Simulation summary

* hydroxylated (0001) slab of wurtzite ZnO (bridging OH: 5.6 nm⁻²), surface Zn atom (bonded to 4 O; 1.3 Å below the adsorbate-free surface's top heavy atom) beside intact adsorbed SiH4, coverage = 0.92/nm2: r²SCAN ΔSCF on r²SCAN+rVV10 geometries (remark: its lab check passed, but had no case like this; the slab has an unscreened polarization field; the slab's own field lowers the top's lines by roughly 0.2 eV against the substrate's; its calibration, in a metal, may not carry over; at best metastable, as a reacted form is lower; a bond of the surface opens) Zn 2p3/2 core ionization energy (relative to the vacuum level of the surface with no adsorbate, calibrated using one experimental peak) 1024.48 eV